First-principles data

compound & symmetry & theory & heat of formation [eV/atom] \\
\hline
Al$_{2}$CaPt$_{3}$ & No. 191 & rMS-RPBEl & -1.06 \\